According to r2SCAN+U+rVV10, W$_2$HBr$_5$ (space group Amm2) has a largest local moment of 1.09 Bohr magnetons, a μ_0M_s of 0.00 T and a magnetic energy difference ΔE = E$_{other}$ − E$_{FM}$ (lowest-energy other order) of -441 meV per magnetic atom.
According to DFT (r2SCAN), FeNi intermetallic (space group I4$_1$/amd) has a largest local moment of 3.02 Bohr magnetons, a μ_0M_s of 1.90 T, a magnitude of the spin polarization at the Fermi level of 69 % and a magnetic energy difference ΔE = E$_{other}$ − E$_{FM}$ (lowest-energy other order) of 108 meV per magnetic atom. Measurements on Fe0.5Ni0.5 (alloy, Fm-3m) find an ordered moment of 2.6 μB (for Fe, neutron diffraction and magnetometry). Measurements on FeNi (Fm-3m) find a saturation magnetisation of 1.6 T (nominal composition, typical value).